monoclinic In3Ga3S2Se4 (Cm) by HSE06@PBE => computed minimum vertical band gap 1.450 eV
cubic perovskite CsPbF3, under biaxial strain of +1.5% in the (001) plane by GW (G₀W₀@PBE) => computed minimum vertical band gap 4.742 eV
La2Cl3I3 (Amm2), +1.5% uniaxial strain along [100] by HSEsol => computed minimum vertical band gap 2.748 eV
rhombohedral K2TaNbO6 (R3m), 4 GPa by hybrid DFT (HSE06) => computed minimum vertical band gap 3.391 eV
W2S3Se (Cm) by PBE+D3(BJ) => computed minimum vertical band gap 1.516 eV
K2ClBr (C2/m), +2.25% shear strain between [100] and [010] by hybrid DFT (HSE06) => computed minimum vertical band gap 5.840 eV
hexagonal CdS (P63mc), under biaxial strain of +0.5% in the (10-10) plane by hybrid DFT (HSE06) => computed minimum vertical band gap 2.069 eV [experiment: unstrained CdS (sphalerite, F-43m): band gap 2.42 eV (298 K)]
HfSeTe, 2D sheet by hybrid DFT (HSE06) => computed minimum vertical band gap 1.376 eV
orthorhombic InSc2N3 (Immm) by revPBE => computed minimum vertical band gap 1.693 eV
tetragonal CaZn3O4 (I-42m) by GLLB-SC => computed minimum vertical band gap 3.456 eV
TiHf2S4Se2, 2D sheet by WC => computed minimum vertical band gap 0.332 eV
rhombohedral Pb2ZrTiO6 (R3m) by HSEsol => computed minimum vertical band gap 4.240 eV